Simulation summary

According to DD-r²SCANH, Dy1 Nb1 O4 [I4_1/a] (remark: 4f levels left out) has an energy by which the lowest direct gap exceeds the band gap with the DD-r2SCANH functional of 0.18 eV. At the DD-r²SCANH with spin-orbit coupling level, Ca1 Ga6 Te10 [C2] shows an energy by which the lowest direct gap exceeds the band gap with the DD-r2SCANH functional of 0.25 eV.